formula  symmetry  theory  result
La4GeAsTe2  P2/m  MACE-MPA-0 (machine-learned potential)  formation energy per atom -1.50 eV atom⁻¹
EuCu4P3  P4/mmm  SevenNet-0 (machine-learned potential)  incompressibility 84 GPa
Ni13Ti3  P-6m2  SOGGA  magnetic moment per atom 0.14 μB per atom
AlCuNi2  P4/mmm  r2SCAN  lowest zone-center optical phonon frequency (negative if imaginary) 184.7 1/cm